Computed values

r2SCAN+rVV10 run on trigonal MgAl₂C₂(0001)/aragonite-type LaBO₃(011) stack finished: work of interfacial separation = 0.896 J m⁻², shortest interatomic distance across the interface = 1.90 Å, interface dipole barrier = 3.19 eV
r2SCAN+rVV10 run on Fm-3m Xe(100) on Fm-3m Tl2PtCl6(100) finished: work of interfacial separation = 0.0891 J m⁻², shortest interatomic distance across the interface = 3.89 Å, interface dipole barrier = -0.0665 eV
r2SCAN+rVV10 run on tetragonal VNi₃(112)/hexagonal WSe₂(0001) stack (remark: this method failed a lab check: work of separation) finished: work of interfacial separation = 1.12 J m⁻²
r2SCAN+rVV10 run on Fm-3m TiN(100) on Pnnm RuAs2(010), fit 3 (remark: this method failed a lab check: work of separation) finished: work of interfacial separation = 1.25 J m⁻²
r2SCAN+rVV10 run on TiO₂(112) (I4₁/amd)/orthorhombic MoO₃(100) stack finished: work of interfacial separation = 0.534 J m⁻², shortest interatomic distance across the interface = 2.30 Å, interface dipole barrier = 1.11 eV
r2SCAN+rVV10 run on tetragonal AgInS₂(101)/cuprite Cu₂O(110) stack finished: work of interfacial separation = 1.01 J m⁻², shortest interatomic distance across the interface = 2.10 Å, interface dipole barrier = 0.314 eV
r2SCAN+rVV10 run on orthorhombic As₂O₅(100)/cubic BaSnO₃(100) stack finished: work of interfacial separation = 1.25 J m⁻², shortest interatomic distance across the interface = 1.67 Å, interface dipole barrier = 4.08 eV
r2SCAN+rVV10 run on P-31m BaSb2O6(10-12) on P63mc GaN(11-20) finished: work of interfacial separation = 1.55 J m⁻², shortest interatomic distance across the interface = 1.94 Å, interface dipole barrier = -0.623 eV
r2SCAN+rVV10 run on Y(0001)–fluorite-structured SrF₂(111) interface (remark: this method failed a lab check: a work of adhesion's change between two substrates) finished: work of separation (WoS) = 0.680 J m⁻², work of adhesion (limited to the metal's work of cohesion) = 0.677 J m⁻², equilibrium wetting angle θeq = 116 deg
r2SCAN+rVV10 run on RuAl(110)–ZrO₂(110) (polar orthorhombic hafnia type) interface (remark: this method failed a lab check: a work of adhesion's change between two substrates) finished: work of separation (WoS) = 1.76 J m⁻², work of adhesion (limited to the metal's work of cohesion) = 1.76 J m⁻², equilibrium wetting angle θeq = 110 deg
r2SCAN+rVV10 run on orthorhombic SrSn(001)/antiperovskite Ti₃AlN(111) stack, fit 3 finished: work of interfacial separation = 1.87 J m⁻², shortest interatomic distance across the interface = 2.72 Å, Φ(SrSn) − Φ(Ti₃AlN) = -1.26 eV
r2SCAN+rVV10 run on fcc Ag(111)/monoclinic LaNbO₄(110) stack, fit 3 (remark: this method failed a lab check: work of separation) finished: work of interfacial separation = 0.666 J m⁻²
r2SCAN+rVV10 run on tetragonal SrTiN₂(001)/orthorhombic CuSbS₂(001) stack finished: work of interfacial separation = 0.823 J m⁻², shortest interatomic distance across the interface = 1.91 Å, interface dipole barrier = -1.52 eV
r2SCAN+rVV10 run on R-3m PtTe(0001) on Fd-3m Ge(111) (remark: this method failed a lab check: work of separation) finished: work of interfacial separation = 1.43 J m⁻²
r2SCAN+rVV10 run on orthorhombic MoO₃(100)/rhombohedral MoS₂(0001) stack finished: work of interfacial separation = 0.249 J m⁻², shortest interatomic distance across the interface = 3.06 Å, interface dipole barrier = 1.41 eV
r2SCAN+rVV10 run on tetragonal CdAs₂(100)/hexagonal BaAgSb(0001) stack finished: work of interfacial separation = 1.46 J m⁻², shortest interatomic distance across the interface = 2.81 Å, interface dipole barrier = 2.33 eV